Simulation summary

When Ba4Mg3In in P4/mmm is calculated with r²SCAN, the formation energy is -0.2 eV/atom.
We ran HSE on MnFeCl6 in C2/m and found that its calculated energy band gap is 1.4 eV.
We ran HSE on Bi2In3O8 in C2/m and found that its calculated energy band gap is 0.0 eV.
When Y8GaP3Se4 in R-3m is calculated with r²SCAN, the ħω_p (intraband, unscreened) is 3.37 eV, the minimum principal-axis bare plasma energy ħω_p,min is 3.17 eV, the lowest bulk plasmon energy is 16.50 eV, the solar absorptance αs (opaque) is 63 %, the luminous transmittance T_lum for a 10 nm thin film is 63 % and the energy width ΔE of the hyperbolic window is 0.00 eV.
When cadmium thiogermanate in Cc is calculated with r²SCAN, the ∂Eg/∂p is 26.0 meV/GPa, the calculated volume deformation potential of the band gap aV is -1.04 eV, the calculated V(∂Eg^dir/∂V) is -1.04 eV and the modulus of hydrostatic compression is 40.2 GPa.
We ran r2SCAN+rVV10 on Tl3YSb2Te6 in C2/m and found that its 6s orbital population per Tl atom (occupied states) is 1.9, its centroid of the occupied Tl 6s PDOS (E_VBM = 0) is -5.09 eV, its 6p orbital population per Tl atom (occupied states) is 1.1, its 4d orbital population per Y atom (occupied states) is 1.8, its 5s orbital population per Sb atom (occupied states) is 1.9 and its centroid of the occupied Sb 5s PDOS (E_VBM = 0) is -8.80 eV.
We ran r²SCAN on La3AuGa3Ge2 in P-62m and found that its CIELAB lightness L* is 81, its CIELAB a* is 0.00, its b* (CIELAB color) is 2 and its CIELAB chroma C* is 2.
We ran r2SCAN+rVV10 on NiPt2Te6 in C2/m and found that its average Bader volume of Ni is 12.5 Å³, its average Bader volume of Pt is 20.3 Å³ and its average Bader volume of Te is 30.1 Å³.
We ran r2SCAN + spin-orbit coupling on Ca2CoGa3 in P63/mmc and found that its magnetocrystalline anisotropy K is -0.41 MJ/m³ and its magnetocrystalline anisotropy (MCA) is -0.29 meV per magnetic atom.
We ran r²SCAN on rock-salt LaN in Fm-3m and found that its effective mass of electrons is 0.26 m_0.
We ran r²SCAN on Na3LiZn2H8 in P-3m1 and found that its m* of holes parallel to the (001) plane is 1.1 m_0 and its hole effective mass along the c axis is 1.3 m_0.
We ran r²SCAN on Y2ZrNi9 in R-3m and found that its ωp is 2.71 eV, its RMS Fermi velocity is 2.06 ×10⁵ m/s, its ρλ is 17.0 ×10⁻¹⁶ Ω m², its minimum plasma energy ħω_p is 2.70 eV, its maximum plasma frequency is 2.73 eV and its figure of merit ρλ along the optimal transport axis is 16.8 ×10⁻¹⁶ Ω m².
We ran r²SCAN on ordered TiTa0.5Nb1.5 in P-1 and found that its resistivity × MFP, worst axis is 10.3 ×10⁻¹⁶ Ω m².
We ran r2SCAN+rVV10 on Ca5Sn2Te2 in Cmce and found that its 5s orbital population per Sn atom (occupied states) is 1.6, its centroid of the occupied Sn 5s PDOS (E_VBM = 0) is -6.78 eV, its 5p orbital population per Sn atom (occupied states) is 4.1, its centroid of the occupied Sn 5p PDOS (E_VBM = 0) is -1.24 eV, its 5s orbital population per Te atom (occupied states) is 1.8 and its centroid of the occupied Te 5s PDOS (E_VBM = 0) is -11.40 eV.
We ran r²SCAN on KAgBeF5 in C2/c and found that its net magnetization is 0.0 μ_B/atom.
We ran r2SCAN + spin-orbit coupling on Cs3CaGe2Br9 in P-3m1 and found that its energy separation of the spin-split valence bands is 0.00 meV, its valence-band spin-splitting coefficient α is 0.00 eV Å, its conduction-band spin splitting is 0.00 meV and its linear spin-splitting coefficient of the conduction band is 0.00 eV Å.
We ran r2SCAN+rVV10 on CsInBiH in P3m1 and found that its average volume per atom is 33 A^3/atom.
When CaLa4Bi5 in Immm is calculated with r2SCAN+rVV10, the average volume per atom is 36 A^3/atom.
We ran r2SCAN+U+rVV10 on CeFeCl6 in C2/m and found that its mean Bader charge on cerium atoms is 2.21 e, its mean Bader charge on iron atoms is 1.40 e and its mean Bader charge on chlorine atoms is -0.60 e.
When Cs2CeCu3F12 in R-3m is calculated with r2SCAN+U, the 5p orbital population per Cs atom (occupied states) is 6.0, the centroid of the occupied Cs 5p PDOS (E_VBM = 0) is -5.84 eV, the 5d orbital population per Ce atom (occupied states) is 1.2, the centroid of the occupied Ce 5d PDOS (E_VBM = 0) is -3.57 eV, the 4f orbital population per Ce atom (occupied states) is 0.8 and the centroid of the occupied Ce 4f PDOS (E_VBM = 0) is -2.40 eV.
We ran r²SCAN on Ni2GaSe2S in Cc and found that its maximum integrated spin magnetization within an atomic sphere is 1.05 μ_B, its average spin splitting within 1 eV below the valence band maximum is 0.032 eV, its mean spin splitting ⟨ΔEs⟩ of the empty bands (lowest 1 eV) is 0.029 eV, its highest degree of spin polarisation of an electric current is 25 % and its energy by which the best altermagnetic configuration is favored over the best non-altermagnetic one is 3.6 meV per magnetic atom.
We ran r2SCAN+rVV10 on Ba4N2F in R-3m and found that its average Bader volume of Ba is 34.4 Å³, its average Bader volume of N is 19.7 Å³ and its average Bader volume of F is 16.2 Å³.
When Ba2Cu2Sn in C2/c is calculated with r²SCAN, the ωp is 0.80 eV, the RMS Fermi velocity is 2.87 ×10⁵ m/s, the ρλ is 240 ×10⁻¹⁶ Ω m², the minimum plasma energy ħω_p is 0.55 eV, the maximum plasma frequency is 1.04 eV and the figure of merit ρλ along the optimal transport axis is 154 ×10⁻¹⁶ Ω m².
When the 119Sn Mössbauer spectrum of Tl3In3SnBr8 in R-3m is calculated with r2SCAN+rVV10, the Sn Mössbauer isomer shift with respect to CaSnO3 or SnO2 is 4.27 mm/s, the nuclear quadrupole splitting of Sn is 0.00 mm/s, the EFG tensor eigenvalue Vzz for Sn is 0.038 ×10²¹ V/m² and the (Vxx − Vyy)/Vzz at the Sn site is 0.00.